Computed values

Formula & Space group & Theory & Remark & Formation energy [eV per atom] \\
\hline
cubic PdMn₃ & No. 221 & PET-OMat-S (machine-learned potential) & - & 0.1 \\
monoclinic Ga₃InAs₃Sb & No. 6 & GGA-PBEsol & - & -0.2 \\
trigonal ZnCd₂Mg₃Se₆ & No. 156 & r2SCAN+D3(BJ)-ATM & - & -1.1 \\
tetragonal AlGa₂MgBa & No. 119 & r²SCAN & - & -0.4 \\
cubic InNiZnSc & No. 216 & r²SCAN & - & -0.4 \\
tetragonal AlNi₂Mo & No. 123 & BEEF-vdW & - & -0.3 \\
tetragonal Mo₂TiN & No. 129 & HSE & - & -0.8 \\
trigonal Ca₂BaSb₂ & No. 164 & LDA & - & -1.1 \\
rhombohedral Zr₃BN & No. 155 & r²SCAN & - & -1.0 \\
AuCuHgSiS4 & I-4 & TM & - & -0.3 \\
hexagonal HgMg₃O₄ & No. 187 & revTPSS & - & -1.9 \\
RbAgSe & P4/nmm & LDA & doubtful: it includes the strain energy of another functional's geometry & -0.6 \\
GaTaO4 & Pnc2 & r²SCAN & - & -2.7 \\
tetragonal CdBeGe₂As₄ & No. 82 & r²SCAN & - & -0.2 \\
monoclinic Al₄S₄TeSe & No. 8 & r²SCAN & doubtful: it includes the strain energy of another functional's geometry & -1.0 \\
tetragonal Nb₃ZrC₂N₂ & No. 123 & HSE & - & -1.0 \\
cubic IrTiGe & No. 216 & r²SCAN & - & -0.7 \\
Be2SSe & I-42d & PET-OMAD-S+D3(BJ) (machine-learned potential) & - & -1.0 \\
Cs2SeS2 & Cmc21 & r2SCAN+D3(BJ)-ATM & - & -1.1 \\
monoclinic AlGa₂InP₄ & No. 8 & r²SCAN & - & -0.5 \\
hexagonal Zn₃YSb₃ & No. 194 & r2SCAN+rVV10 & - & -0.4 \\
rhombohedral ScRbSe₂ & No. 166 & vdW-DF & - & -1.8 \\
tetragonal Zr₂La₂O₅Te₂ & No. 139 & MS0 & doubtful: it includes the strain energy of another functional's geometry & -3.1 \\
rhombohedral Sn₅Ge₂Si₃ & No. 160 & LDA & - & 0.2 \\